DFT results

1. Cu2InGaO4 (P-3m1), +1% uniaxial strain along [0001]: DFT (PBEsol) (remark: without LO-TO splitting) ω_max(Γ) 708 cm^-1
2. cubic TaGe (F4̄3m, #216): DFT (PBEsol) (remark: without LO-TO splitting) ω_max(Γ) 244 cm^-1
3. cubic AlFe₂V (Fm3̄m, #225), -1% biaxial strain in the (110) plane: DFT (PBE) (remark: without LO-TO splitting) ω_max(Γ) 389 cm^-1
4. Na2TaBiO6 (P4/mmm): MACE-MPA-0 (machine-learned potential) (remark: without LO-TO splitting) ω_max(Γ) 783 cm^-1